Calculated properties

Task: estimate the PET-MAD-S 1.6+D3(BJ) (machine-learned potential) result for OsTaSb (space group F-43m, No. 216) (remark: without LO-TO splitting).
Answer: highest phonon wavenumber at q = 0 (without LO–TO splitting) 208 1/cm

Task: estimate the DFT (r2SCAN) result for Au substituting for Ni (site 1 of 3) in Cr3Ni5 (space group Cmmm) (1 in 20) (remark: doubtful).
Answer: ΔE_sub 0.32 eV